Computed values

## gaseous Ru(Me-amd)2(NH2)2(CO), Me-amd: N,N'-dimethylacetamidinate
r2SCAN-D4//ωB97X-D3(BJ) results
remark: a species has a lower, rearranged form
singlet–triplet energy difference (triplet minus singlet): 17.9 kJ/mol

## gaseous Ru(SiCl3)Cl3
PW6B95-D3(BJ)//ωB97X-D3(BJ) results
singlet–triplet energy difference (triplet minus singlet): 7.1 kJ/mol

## gaseous Ni(CH2CHCH2)Br
r2SCAN-D4//ωB97X-D3(BJ) results
singlet–triplet energy difference (triplet minus singlet): 54.8 kJ/mol

## gaseous Mo(NHSiH2NHSiH2N(CH3)2)(N(CH3)2)3
PBE0-D3(BJ)//ωB97X-D3(BJ) results
singlet–triplet energy difference (triplet minus singlet): 26.1 kJ/mol

## gaseous Ru(OH)Cl3
ωB97M-V//ωB97X-D3(BJ) results
singlet–triplet energy difference (triplet minus singlet): 32.1 kJ/mol

## gaseous Mo(NHSi(NH2)3)(N(CH3)2)3
r2SCAN-D4//ωB97X-D3(BJ) results
remark: a ground state's spin is unsure
singlet–triplet energy difference (triplet minus singlet): -3.1 kJ/mol